Calculated properties

orthorhombic CsNbB2O6 (Pmn21, no. 31), point defect W_Nb, growth conditions giving the lowest defect formation energy | r²SCAN with HSE06 band edges | formation energy with Fermi level in mid gap: -0.84 eV
monoclinic YBiO4 (P2/c, no. 13), point defect W_Bi, chemical potentials set by the host's decomposition products | r²SCAN with HSE06 band edges (remark: further charges may be stable) | formation energy with Fermi level in mid gap: -0.64 eV
orthorhombic ordered Ba0.75Sr0.25O (Cmmm, no. 65), point defect K_Ba, 2a site, fractional coordinates 0, 0, 0, growth limit where the defect forms most readily | r²SCAN with HSE06 band edges (remark: further charges may be stable) | formation energy with Fermi level in mid gap: -0.92 eV
orthorhombic Mg2SnGeN4 (Pmn21, no. 31), point defect Sb_Ge, chemical potentials set by the host's decomposition products | r²SCAN with HSE06 band edges | formation energy with Fermi level in mid gap: 0.22 eV
silicon, point defect Sr_Si, growth conditions giving the lowest defect formation energy | r²SCAN with HSE06 band edges | formation energy with Fermi level in mid gap: 4.58 eV
monoclinic MgGa4O7 (C2/c, no. 15), point defect Mn_Mg, growth conditions giving the lowest defect formation energy | r²SCAN with HSE06 band edges | formation energy with Fermi level in mid gap: -0.47 eV
C-type Dy2O3, Si on Dy's site, site 24d at 0.28 0 0.25, in the growth that favours it most | r²SCAN with HSE06 band edges | formation energy with Fermi level in mid gap: 1.28 eV
tetragonal ordered Sn0.5Ge0.5O2 (I41md, no. 109), point defect Cl_O, 8b lattice site, (x, y, z) = (0, 0.19, 0.73), growth limit where this defect forms most easily | r²SCAN with HSE06 band edges (remark: further charges may be stable) | formation energy with Fermi level in mid gap: 1.32 eV
monoclinic CaZn3O4 (Cm, no. 8), point defect Cl_O, 2a site, fractional coordinates 0.31, 0, 0.29, growth limit where the defect forms most readily | r²SCAN with HSE06 band edges (remark: further charges may be stable) | formation energy with Fermi level in mid gap: -1.17 eV
monoclinic monocalcium aluminate (P21/m, no. 11), point defect Si_Al, crystallographic site 2e at (0.84, 0.25, 0.89), synthesis conditions most favoring the defect | r²SCAN with HSE06 band edges (remark: further charges may be stable) | formation energy with Fermi level in mid gap: 0.61 eV
monoclinic strontium aluminum fluoride (P21/c, no. 14), point defect Be_Al, crystallographic site 4e at (0.3, 0.21, 0.66), synthesis conditions most favoring the defect | r²SCAN with HSE06 band edges | formation energy with Fermi level in mid gap: -0.50 eV
rhombohedral YBiO3 (R3c, no. 161), point defect F_O, growth conditions giving the lowest defect formation energy | r²SCAN with HSE06 band edges (remark: further charges may be stable) | formation energy with Fermi level in mid gap: 0.33 eV
monoclinic Ga4TiO8 (C2/m, no. 12), point defect Nb_Ti, growth conditions giving the lowest defect formation energy | r²SCAN with HSE06 band edges (remark: further charges may be stable) | formation energy with Fermi level in mid gap: -1.23 eV
monoclinic lanthanum tantalate, point defect La_Ta, growth conditions giving the lowest defect formation energy | r²SCAN with HSE06 band edges (remark: further charges may be stable) | formation energy with Fermi level in mid gap: 1.61 eV
B-tantala, point defect Re_Ta, growth conditions giving the lowest defect formation energy | r²SCAN with HSE06 band edges | formation energy with Fermi level in mid gap: 0.15 eV
monoclinic HfGe2O6 (C2/c, no. 15), point defect Mn_Hf, growth conditions giving the lowest defect formation energy | r²SCAN with HSE06 band edges (remark: further charges may be stable) | formation energy with Fermi level in mid gap: 1.09 eV